Formula & Space group & Case & Functional & Ionization potential [eV] \\
\hline
KSnFBr2 & P21/m & sheet, 1 layer & vdW-DF2 & 6.22 \\
BeZn3S4 & I-42m & (100) surface, 13.1 Å film & DFT-LDA & 6.52 \\